DFT results

r2SCAN predicts that Ta$_2$MoZn in P4/mmm, #123 has a lattice parameter along the a axis of 3.272 Å, a length of lattice vector c of 6.094 Å, a theoretical density of 13.32 g/cm³ and an average nearest-neighbor distance of 2.765 Å.
r2SCAN gives HfNb2VC4 in I4/mmm a density of electronic states g(E) within roughly 0.2 eV on either side of the Fermi level of 0.376 states/eV per atom.
r2SCAN predicts that SrZrO3 in R-3 has a total (electronic + ionic) dielectric constant of 13.5. Measurements on SrZrO3 (Pnma) find a static permittivity of 30 (ceramic, at 7 GHz).
r2SCAN+SOC predicts that MgZr3Cu2NiAl2 in Amm2 has a calculated E$_g$ of 0.00 eV.